Relaxed structures from a DFT study of these cases:
- As on Ga's site with added H near the interface of Al2O3 on cation-terminated In0.5Ga0.5As(001)
- As on Ga's site near the interface of Al2O3 on cation-terminated In0.5Ga0.5As(001)

They can include metastable forms and reference structures, such as a clean host or a free molecule. Learned potentials proposed many of the starting structures, and made any amorphous part.

A periodic cell (Al58As49Ga27H3In28O98, net moment 1 μB), relaxed in r2SCAN:
263
Lattice="11.849 0 0 0 11.7451 0 0.4268 0.5867 31.418" pbc="T T T"
In 6.547 5.625 0.027
In 0.467 0.119 0.061
Ga 9.111 3.135 0.103
O 7.901 10.605 0.125
Ga 2.674 3.307 0.237
In 11.451 6.602 0.273
In 6.153 0.064 0.458
Ga 8.993 9.28 0.847
Ga 2.921 9.178 0.866
As 4.407 4.729 1.515
As 7.673 1.808 1.662
As 10.282 4.706 1.66
As 7.561 7.465 1.747
As 1.703 1.662 1.824
As 1.573 7.461 1.827
As 10.571 10.773 1.891
As 4.451 10.624 2.01
In 0.074 3.211 3.123
In 5.949 3.261 3.082
Ga 9.045 0.359 3.229
Ga 3.134 6.073 3.187
Ga 8.912 6.066 3.243
In 6.025 8.954 3.287
In 0.107 9.103 3.318
Ga 3.031 0.34 3.394
As 1.724 4.62 4.63
As 7.667 10.527 4.625
As 4.492 1.782 4.716
As 10.341 1.826 4.717
As 7.555 4.616 4.693
As 4.367 7.575 4.733
As 10.332 7.55 4.675
As 1.718 10.53 4.791
In 6.062 0.224 6.134
In 0.132 6.103 6.118
Ga 8.993 9.053 6.124
In 11.919 0.289 6.163
Ga 3.071 3.198 6.155
Ga 8.955 3.213 6.187
In 6.011 6.118 6.173
Ga 3.058 9.06 6.23
As 1.707 1.729 7.624
As 7.627 1.702 7.638
As 4.421 4.644 7.637
As 10.366 4.663 7.621
As 1.689 7.569 7.647
As 7.621 7.612 7.611
As 4.453 10.53 7.642
As 10.347 10.508 7.605
Ga 3.061 0.247 9.086
Ga 8.988 0.213 9.079
In 6.027 3.179 9.1
In 11.943 3.169 9.106
Ga 3.068 6.103 9.092
Ga 9.012 6.154 9.063
In 6.024 9.047 9.121
In 11.927 9.042 9.1
As 7.654 4.684 10.517
As 1.688 10.512 10.548
As 10.367 1.643 10.551
As 4.434 1.7 10.559
As 1.687 4.667 10.555
As 4.447 7.531 10.571
As 10.347 7.58 10.599
As 7.632 10.51 10.578
Ga 9.019 3.187 11.933
In 6.05 0.253 12.037
Ga 3.058 3.188 11.976
Ga 3.041 9.002 11.971
In 6.109 6.128 12.068
In 11.97 6.121 12.074
Ga 8.963 9.035 12.067
In 11.92 11.907 12.081
As 1.687 1.727 13.426
As 7.637 1.818 13.441
As 4.465 4.624 13.443
As 4.455 10.421 13.395
As 10.396 4.55 13.462
As 1.683 7.63 13.546
As 7.692 7.553 13.62
As 10.302 10.448 13.588
Ga 3.027 11.885 14.72
Ga 8.993 0.382 14.896
Ga 3.147 6.136 14.87
In 5.97 3.144 14.988
In 11.991 3.154 15.013
Ga 9.115 5.966 15.009
In 6.013 9.05 15.013
In 11.748 8.829 15.141
As 1.556 10.613 16.208
As 4.447 1.411 16.264
As 1.932 4.573 16.316
As 7.432 10.87 16.354
As 10.454 1.607 16.518
As 7.608 4.567 16.475
As 4.468 7.519 16.473
As 10.32 7.236 16.711
Ga 2.794 8.983 17.504
As 9.265 9.86 17.546
Ga 3.099 2.855 17.615
Ga 9.045 3.086 17.845
In 6.546 6.537 17.821
In 0.508 5.984 17.926
In 0.498 0.395 18.09
O 1.458 7.845 18.185
In 5.801 12.021 18.248
O 7.302 8.297 18.371
H 8.534 0.746 18.582
O 1.607 2.16 18.564
O 8.038 1.511 18.917
O 4.368 3.315 18.919
H 9.703 3.871 19.003
O 2.657 9.966 19.116
O 8.624 10.408 19.256
O 3.472 6.042 19.505
O 4.179 0.695 19.612
O 0.728 4.74 19.685
Al 4.659 4.837 19.743
Al 1.134 8.639 19.708
Al 7.122 9.331 19.722
O 5.598 10.274 19.667
O 6.163 5.808 19.796
O 11.371 9.381 19.85
Al 1.163 3.053 20.022
O 11.691 11.823 20.033
Al 3.879 10.754 20.145
Al 10.213 10.752 20.214
Al 4.372 2.262 20.558
O 11.959 7.194 20.597
Al 8.061 1.524 20.816
O 6.33 2.211 20.801
O 11.499 2.595 20.799
Al 3.193 6.832 20.985
O 2.363 8.338 20.984
O 2.613 2.997 21.052
O 9.62 0.587 21.162
Al 0.522 5.633 21.182
O 7.194 8.279 21.201
O 4.809 4.024 21.347
Al 6.253 6.736 21.346
Al 10.964 8.46 21.423
O 8.6 3.163 21.48
O 9.566 9.7 21.518
Al 11.461 0.956 21.685
O 3.184 10.66 21.837
Al 10.334 3.378 21.918
Al 6.711 3.719 21.861
O 7.376 11.94 21.915
O 2.181 5.688 21.953
O 4.62 6.956 22.004
O 4.336 1.243 22.157
O 11.003 5.015 22.16
O 6.976 5.458 22.346
O 1.289 0.992 22.406
Al 3.098 4.119 22.418
O 9.868 7.466 22.47
Al 8.45 8.627 22.525
O 0.358 9.155 22.536
Al 2.18 9.275 22.485
Al 6.007 1.08 22.608
Al 9.018 11.489 22.824
Al 2.904 12.157 22.826
O 10.895 11.519 23.096
O 11.041 2.377 23.218
O 6.549 2.699 23.301
Al 10.32 6.088 23.459
O 1.636 3.798 23.6
O 4.193 4.78 23.677
O 2.905 8.129 23.656
O 8.53 10.003 23.733
Al 1.097 2.115 23.809
Al 3.836 6.589 23.797
O 7.6 7.707 23.846
O 8.852 1.203 23.931
Al 11.854 10.298 23.866
Al 7.345 5.99 24.019
O 1.826 10.37 24.115
O 9.014 5.194 24.213
O 6.188 0.482 24.369
O 2.842 1.342 24.359
O 11.784 6.407 24.424
Al 7.347 1.811 24.582
Al 1.209 5.145 24.729
O 5.278 6.807 24.776
Al 10.341 1.681 24.868
Al 8.177 8.945 25.133
Al 2.429 9.007 25.122
O 12.121 1.475 25.223
Al 5.071 4.721 25.238
O 6.845 4.802 25.223
O 11.039 9.574 25.246
O 2.664 5.955 25.257
O 6.358 9.552 25.413
O 9.484 7.577 25.56
Al 8.576 4.151 25.697
Al 11.425 7.796 25.714
O 10.264 3.36 25.766
Al 6.096 11.241 25.848
Al 3.733 1.5 25.888
Al 5.408 8.164 25.923
O 4.665 3.068 25.953
O 7.847 2.537 26.057
O 9.77 0.504 26.249
O 1.265 8.328 26.228
O 3.748 8.776 26.247
O 1.053 4.323 26.302
O 4.595 11.826 26.534
O 8.606 9.706 26.72
Al 10.297 10.518 26.709
Al 0.767 1.061 26.834
O 4.563 5.381 26.922
Al 2.648 5.118 27.02
O 11.163 6.575 27.046
O 2.421 1.508 27.117
Al 11.439 3.672 27.081
Al 9.399 6.657 27.061
O 6.597 7.479 27.098
O 12.117 11.189 27.062
O 8.757 5.041 27.248
O 6.968 12.06 27.197
Al 8.484 1.279 27.347
Al 2.622 8.106 27.617
Al 4.889 3.678 27.727
O 11.57 2.076 27.86
O 1.942 6.459 27.988
Al 5.626 6.339 28.147
Al 7.649 8.835 28.056
O 3.131 3.819 28.203
O 10.843 9.454 28.212
Al 12.13 6.208 28.445
O 4.188 7.568 28.426
Al 5.441 12.117 28.354
O 4.939 2.102 28.454
O 8.84 2.66 28.527
O 6.303 4.617 28.476
O 8.887 7.46 28.478
O 6.081 9.715 28.462
Al 12.229 10.426 28.62
Al 8.046 4.215 28.718
O 11.766 4.498 28.681
O 1.977 9.538 28.698
Al 3.106 1.967 28.755
O 9.257 12.04 28.794
O 3.737 11.913 29.146
Al 10.565 1.422 29.214
Al 5.213 8.571 29.45
Al 10.017 8.475 29.466
O 8.462 9.5 29.535
O 11.456 7.184 29.679
O 11.758 11.781 29.718
O 6.207 7.119 29.761
Al 3.044 10.488 29.77
Al 8.097 11.162 29.783
O 6.546 12.042 29.827
O 1.737 2.136 29.909
Al 0.652 3.538 30.016
O 8.35 4.742 30.433
O 10.906 2.679 30.564
O 4.194 9.392 30.594
H 4.137 3.25 30.679
O 1.503 4.652 31.065
O 10.483 8.812 31.185
O 2.152 10.79 31.253

A periodic cell (Al58As49Ga27H3In28O98, net moment 1 μB), relaxed in r2SCAN:
263
Lattice="11.849 0 0 0 11.7451 0 0.4268 0.5867 31.418" pbc="T T T"
In 6.539 5.619 0.039
In 0.471 0.097 0.111
Ga 9.08 3.109 0.095
O 7.891 10.614 0.141
Ga 2.675 3.288 0.236
In 11.441 6.603 0.314
In 6.136 0.069 0.459
Ga 2.92 9.169 0.898
Ga 8.979 9.28 0.859
As 4.399 4.721 1.503
As 10.267 4.682 1.65
As 7.662 1.799 1.668
As 7.556 7.457 1.745
As 1.713 1.659 1.834
As 1.572 7.452 1.846
As 10.563 10.763 1.904
As 4.454 10.621 2.02
In 0.072 3.208 3.116
In 5.944 3.262 3.079
Ga 9.045 0.356 3.235
Ga 3.138 6.06 3.189
Ga 8.909 6.054 3.234
In 6.032 8.948 3.287
In 0.107 9.1 3.33
Ga 3.038 0.336 3.401
As 1.729 4.608 4.621
As 7.681 10.512 4.617
As 4.499 1.78 4.709
As 10.352 1.82 4.707
As 7.558 4.611 4.683
As 10.332 7.537 4.659
As 4.376 7.565 4.723
As 1.725 10.529 4.788
In 6.079 0.22 6.11
Ga 3.081 3.194 6.147
In 0.14 6.1 6.099
Ga 9.007 9.038 6.118
In 0.084 0.292 6.162
Ga 8.968 3.209 6.168
In 6.024 6.118 6.167
Ga 3.072 9.057 6.214
As 1.726 1.729 7.616
As 7.643 1.697 7.602
As 4.436 4.639 7.618
As 10.381 4.655 7.594
As 1.7 7.566 7.613
As 7.645 7.595 7.607
As 4.478 10.526 7.61
As 10.361 10.501 7.585
Ga 9.001 0.214 9.045
Ga 3.104 0.25 9.062
In 6.055 3.173 9.068
In 11.964 3.185 9.088
Ga 3.08 6.108 9.057
Ga 9.032 6.12 9.058
In 11.956 9.044 9.071
In 6.053 9.053 9.092
As 4.479 1.705 10.536
As 10.374 1.655 10.5
As 7.675 4.639 10.514
As 1.722 4.675 10.531
As 4.471 7.53 10.516
As 1.741 10.504 10.498
As 7.646 10.527 10.542
As 10.386 7.561 10.552
Ga 3.116 3.211 11.949
Ga 3.104 9.01 11.931
In 6.091 0.273 12.04
Ga 9.025 3.128 11.955
In 6.096 6.101 12.011
Ga 8.994 9.026 11.978
In 11.983 11.949 11.975
In 12.006 6.124 12.054
As 1.737 1.744 13.347
As 10.415 4.549 13.413
As 4.466 10.454 13.374
As 10.375 10.464 13.415
As 7.686 1.746 13.52
As 4.507 4.619 13.466
As 1.784 7.614 13.502
As 7.648 7.595 13.494
Ga 3.07 11.952 14.71
Ga 8.992 5.975 14.814
In 12.046 3.139 14.926
Ga 3.211 6.141 14.919
In 11.906 8.995 14.935
Ga 9.066 11.942 14.905
In 6.003 3.124 15.039
In 6.056 9.125 14.973
As 1.588 10.698 16.236
As 4.481 1.391 16.302
As 1.901 4.604 16.319
As 10.482 7.237 16.314
As 10.514 1.6 16.361
As 7.666 4.643 16.415
As 7.689 10.581 16.412
As 4.513 7.622 16.512
Ga 2.743 9.028 17.538
Ga 3.089 2.855 17.609
As 9.244 8.976 17.551
Ga 9.296 3.232 17.71
In 6.649 6.645 17.772
In 0.474 6 17.959
In 0.431 0.54 18.073
O 1.408 7.871 18.23
H 10.303 4.284 18.337
O 8.003 8.054 18.385
In 5.897 0.629 18.579
O 1.573 2.262 18.625
H 8.056 10.915 18.654
O 8.418 2.08 18.793
O 4.349 3.336 18.905
O 2.503 10.009 19.163
O 3.474 5.938 19.599
O 8.305 10.74 19.586
O 3.913 0.804 19.656
Al 4.798 4.853 19.707
Al 1.09 8.733 19.734
O 0.721 4.843 19.769
O 6.164 6.041 19.754
O 11.345 9.519 19.95
O 5.401 10.348 19.967
O 11.476 11.986 19.986
Al 1.159 3.16 20.077
Al 10.092 10.838 20.211
Al 3.708 10.859 20.174
Al 8.309 1.824 20.472
Al 4.289 2.313 20.586
O 11.848 7.279 20.586
O 6.56 1.542 20.701
Al 6.949 10.114 20.726
O 11.485 2.701 20.865
Al 3.148 6.839 20.992
O 2.304 8.345 21.022
O 2.665 3.17 21.133
O 5.302 3.836 21.091
Al 0.428 5.756 21.233
O 9.46 0.684 21.282
Al 6.227 6.871 21.347
O 8.617 3.372 21.42
O 7.122 8.43 21.384
Al 10.906 8.544 21.461
O 9.482 9.779 21.563
Al 11.378 1.019 21.708
Al 6.879 3.846 21.934
O 3.036 10.727 21.876
Al 10.337 3.482 21.989
O 2.074 5.782 22.046
O 4.574 6.974 22.013
O 7.186 11.209 22.111
O 4.379 1.277 22.152
O 10.968 5.107 22.257
Al 6.103 0.907 22.42
O 1.248 1.1 22.371
O 6.96 5.59 22.372
O 9.834 7.517 22.519
Al 2.122 9.297 22.534
Al 2.802 4.195 22.581
O 12.155 9.139 22.609
Al 8.433 8.631 22.664
Al 2.89 0.529 22.779
Al 9.005 11.382 22.854
O 6.663 2.584 23.122
O 10.901 11.517 23.075
O 10.945 2.387 23.257
O 4.148 4.76 23.562
Al 10.245 6.167 23.564
O 1.449 3.822 23.686
O 2.886 8.15 23.694
Al 3.804 6.608 23.75
O 8.791 1.09 23.936
Al 1.002 2.098 23.851
O 8.691 9.936 23.892
Al 11.811 10.297 23.928
O 7.575 7.723 23.975
Al 7.234 6.03 24.088
O 1.762 10.354 24.198
O 6.118 0.481 24.332
O 2.764 1.399 24.341
O 8.936 5.217 24.256
Al 7.291 1.768 24.526
O 11.732 6.454 24.506
Al 1.106 5.185 24.824
O 5.252 6.767 24.754
Al 10.249 1.649 24.902
O 12.039 1.425 25.242
Al 4.963 4.721 25.215
O 6.745 4.732 25.179
O 2.655 5.882 25.244
Al 8.178 8.932 25.244
Al 2.402 9.006 25.172
O 11.032 9.582 25.334
O 6.342 9.555 25.44
O 9.484 7.566 25.621
Al 8.505 4.13 25.703
O 10.21 3.349 25.798
Al 11.401 7.819 25.809
Al 6.045 11.251 25.812
Al 3.678 1.493 25.871
O 4.572 3.078 25.931
Al 5.397 8.151 25.915
O 7.806 2.5 25.996
O 1.26 8.301 26.29
O 3.737 8.726 26.275
O 9.72 12.232 26.283
O 0.993 4.324 26.365
O 4.539 11.817 26.502
O 8.584 9.684 26.817
Al 10.262 10.516 26.775
Al 0.72 1.043 26.853
O 4.515 5.377 26.925
O 2.374 1.497 27.11
Al 11.372 3.651 27.13
Al 2.615 5.087 27.053
Al 9.375 6.628 27.11
O 11.138 6.551 27.108
O 6.566 7.454 27.098
O 12.078 11.181 27.128
O 8.671 5.036 27.248
O 6.918 12.041 27.188
Al 8.425 1.273 27.358
Al 4.848 3.668 27.72
Al 2.608 8.074 27.659
O 11.522 2.047 27.887
O 1.92 6.426 28.02
Al 7.62 8.801 28.125
O 3.099 3.793 28.218
Al 5.582 6.33 28.162
O 10.834 9.414 28.248
O 4.908 2.082 28.421
Al 5.42 12.101 28.351
O 8.686 2.653 28.505
O 6.232 4.615 28.495
Al 12.111 6.172 28.499
O 8.86 7.428 28.529
O 4.16 7.538 28.48
O 6.061 9.686 28.5
Al 7.967 4.212 28.731
O 11.713 4.468 28.728
O 1.974 9.509 28.734
Al 12.223 10.378 28.661
Al 3.076 1.939 28.752
O 9.241 12.031 28.814
O 3.718 11.892 29.138
Al 10.603 1.323 29.262
Al 10.002 8.447 29.508
Al 5.193 8.55 29.488
O 8.45 9.48 29.587
O 11.442 7.162 29.721
O 6.213 7.113 29.763
Al 3.04 10.474 29.796
Al 8.078 11.148 29.803
O 11.756 11.719 29.771
O 6.526 12.028 29.827
O 1.703 2.094 29.905
Al 0.624 3.498 30.041
O 8.316 4.731 30.436
O 10.874 2.627 30.57
O 4.187 9.382 30.626
H 4.121 3.213 30.67
O 1.495 4.615 31.066
O 10.486 8.811 31.213
O 2.156 10.781 31.279

A periodic cell (Al58As49Ga27H3In28O98, charge +3), relaxed in HSE06:
263
Lattice="11.849 0 0 0 11.7451 0 0.4268 0.5867 31.418" pbc="T T T"
In 6.52 5.653 0.027
In 0.527 0.079 0.111
Ga 9.078 3.131 0.078
O 7.888 10.551 0.133
Ga 2.672 3.327 0.238
In 11.418 6.595 0.282
In 6.161 0.024 0.472
Ga 2.953 9.135 0.854
Ga 8.99 9.249 0.869
As 4.407 4.739 1.513
As 7.657 1.799 1.65
As 10.262 4.694 1.657
As 1.71 1.681 1.834
As 1.554 7.458 1.823
As 7.54 7.457 1.768
As 10.573 10.764 1.885
As 4.448 10.611 2.016
In 0.061 3.219 3.116
In 5.946 3.264 3.068
Ga 9.046 0.369 3.216
Ga 3.119 6.08 3.182
Ga 8.904 6.064 3.247
In 6.021 8.959 3.301
In 0.112 9.11 3.318
Ga 3.036 0.348 3.394
As 1.703 4.635 4.628
As 7.658 10.546 4.623
As 4.489 1.806 4.715
As 10.332 1.842 4.713
As 7.532 4.628 4.693
As 4.352 7.589 4.736
As 10.319 7.577 4.672
As 1.702 10.554 4.792
In 6.063 0.256 6.115
Ga 3.057 3.224 6.145
In 0.12 6.135 6.095
Ga 8.982 9.084 6.122
In 11.91 0.32 6.151
Ga 8.942 3.237 6.173
In 5.998 6.142 6.161
Ga 3.047 9.088 6.219
As 7.604 1.741 7.638
As 1.683 1.767 7.628
As 4.401 4.685 7.637
As 10.352 4.704 7.604
As 1.657 7.611 7.638
As 7.599 7.641 7.616
As 4.442 10.577 7.627
As 10.326 10.567 7.611
Ga 8.997 6.18 9.045
Ga 3.054 0.292 9.065
Ga 8.978 0.285 9.08
In 6.003 3.218 9.078
In 11.925 3.23 9.079
Ga 3.037 6.151 9.068
In 6.007 9.102 9.088
In 11.907 9.099 9.068
As 7.631 4.707 10.52
As 4.407 7.603 10.546
As 1.657 10.574 10.536
As 4.404 1.765 10.566
As 10.346 1.755 10.574
As 1.659 4.72 10.561
As 10.34 7.626 10.577
As 7.598 10.578 10.565
Ga 3 9.064 11.941
In 6.046 0.346 12.011
In 11.948 0.297 12.032
Ga 3.026 3.25 11.978
Ga 8.988 3.263 11.991
In 6.054 6.17 11.977
Ga 8.949 9.094 11.99
In 11.953 6.186 12.051
As 4.383 10.543 13.346
As 4.471 4.683 13.439
As 1.648 1.847 13.502
As 7.618 1.853 13.513
As 10.33 4.737 13.528
As 7.598 7.638 13.524
As 10.309 10.542 13.473
As 1.672 7.675 13.571
Ga 3.04 12.004 14.748
In 5.926 9.129 14.848
Ga 9.008 0.341 14.867
Ga 3.149 6.161 14.856
In 11.825 3.226 15.022
In 5.986 3.27 15.015
Ga 8.959 6.176 14.998
In 11.784 9.052 15.014
As 1.553 10.731 16.249
As 4.573 1.434 16.29
As 1.92 4.561 16.286
As 7.379 10.805 16.315
As 10.309 1.672 16.502
As 4.491 7.633 16.477
As 7.652 4.656 16.551
As 10.341 7.496 16.671
As 8.864 9.275 17.416
Ga 2.836 9.118 17.472
Ga 3.104 2.782 17.609
In 6.504 6.602 17.842
In 0.311 0.544 17.98
Ga 8.83 2.895 18.026
In 6.042 0.479 18.324
In 1.517 5.952 18.34
O 1.446 8.038 18.295
O 9.717 10.393 18.386
O 7.683 8.46 18.523
O 1.597 2.136 18.564
O 7.814 1.516 18.935
O 4.271 3.352 18.95
H 9.57 3.722 19.115
O 2.822 10.039 19.179
O 4.346 0.737 19.634
O 3.273 6.051 19.559
Al 1.339 9.106 19.692
O 0.769 4.626 19.833
Al 4.535 4.839 19.787
O 5.968 5.893 19.76
O 5.772 10.293 19.761
O 11.744 11.742 19.943
Al 1.17 2.916 20.081
H 11.018 6.644 20.08
Al 7.223 9.337 20.066
Al 10.226 10.683 20.084
Al 4.076 10.831 20.206
O 11.489 9.321 20.254
Al 4.37 2.281 20.635
Al 8.004 1.516 20.744
O 11.756 6.849 20.667
O 6.272 2.315 20.914
O 11.487 2.535 20.87
O 8.812 9.705 20.861
O 9.589 0.505 21.044
O 2.16 8.301 21.037
O 2.58 2.88 21.134
Al 3.023 6.809 21.11
O 6.992 8.078 21.273
O 4.64 4.086 21.378
Al 0.447 5.308 21.423
Al 6.082 6.592 21.41
Al 11.46 0.837 21.624
O 8.594 3.085 21.556
Al 11.261 8.29 21.645
O 3.246 10.61 21.831
O 7.343 12.005 21.912
Al 10.302 3.286 22.045
Al 6.848 3.657 22.001
O 2.083 5.638 22.05
O 4.473 6.863 22.032
O 4.321 1.184 22.202
O 10.852 4.947 22.334
O 1.256 0.872 22.435
O 6.892 5.399 22.404
O 9.883 7.586 22.443
Al 8.354 8.563 22.407
Al 3.075 4.056 22.48
Al 2.266 9.267 22.562
Al 5.984 1.087 22.68
Al 8.97 11.519 22.74
O 0.476 8.967 22.817
O 10.874 11.251 22.822
Al 2.888 12.084 22.892
O 11.023 2.232 23.266
O 6.558 2.661 23.414
O 8.587 9.947 23.524
O 1.558 3.747 23.592
Al 10.146 6.269 23.724
O 3.002 8.14 23.695
Al 1.053 2.038 23.822
O 4.158 4.71 23.76
O 7.666 7.674 23.828
Al 3.826 6.533 23.914
Al 11.906 10.326 23.906
O 8.892 1.097 23.957
Al 7.151 6.015 24.121
O 1.93 10.427 24.098
O 8.879 5.196 24.26
O 2.812 1.334 24.38
O 11.805 6.414 24.396
O 6.209 12.159 24.392
Al 7.389 1.704 24.63
Al 1.174 5.119 24.735
O 5.383 6.846 24.676
Al 10.311 1.672 24.976
Al 8.227 8.97 25.017
Al 2.52 9.049 25.143
O 12.092 1.342 25.226
O 2.622 5.96 25.242
Al 5.054 4.485 25.27
O 6.778 4.732 25.277
O 11.079 9.608 25.264
O 9.637 7.476 25.36
O 6.43 9.55 25.352
Al 8.539 4.136 25.72
Al 11.54 7.815 25.7
O 10.281 3.367 25.771
Al 3.698 1.419 25.928
Al 5.48 8.169 25.888
Al 6.104 11.201 25.898
O 7.908 2.492 26.041
O 4.665 2.931 26.012
O 1.341 8.37 26.209
O 3.827 8.754 26.242
O 1.05 4.296 26.3
O 9.761 12.229 26.317
O 4.587 11.765 26.544
O 8.676 9.619 26.623
Al 10.332 10.507 26.74
Al 0.756 1.036 26.866
O 4.538 5.317 26.856
Al 2.639 5.091 27.029
O 11.217 6.621 27.03
Al 9.456 6.658 26.98
O 6.633 7.428 27.032
O 2.404 1.474 27.146
Al 11.438 3.662 27.112
O 12.138 11.164 27.094
O 8.764 5.069 27.23
O 6.974 12.054 27.215
Al 8.48 1.296 27.425
Al 2.668 8.084 27.619
Al 4.869 3.65 27.775
O 11.552 2.056 27.867
O 1.951 6.454 27.966
Al 7.672 8.805 27.998
Al 5.636 6.322 28.101
O 3.118 3.798 28.206
O 10.861 9.457 28.221
O 4.218 7.516 28.402
O 8.931 7.475 28.381
O 6.085 9.661 28.351
Al 5.442 12.11 28.389
O 4.929 2.085 28.508
O 8.712 2.704 28.518
O 6.27 4.627 28.457
Al 12.144 6.212 28.456
Al 0.421 10.386 28.641
Al 8.015 4.266 28.723
O 11.776 4.5 28.68
O 2.017 9.503 28.689
Al 3.094 1.943 28.789
O 9.273 12.088 28.869
O 3.736 11.891 29.144
Al 10.67 1.342 29.28
Al 10.018 8.462 29.448
Al 5.247 8.55 29.405
O 8.465 9.501 29.459
O 6.261 7.118 29.707
O 11.464 7.188 29.677
O 11.821 11.733 29.746
Al 3.075 10.457 29.769
Al 8.111 11.146 29.8
O 6.539 11.977 29.841
O 1.714 2.12 29.916
Al 0.644 3.533 30.037
O 8.325 4.781 30.434
O 10.894 2.675 30.549
O 4.237 9.363 30.564
H 4.121 3.254 30.667
O 1.499 4.653 31.061
O 10.438 8.777 31.175
O 2.186 10.754 31.246
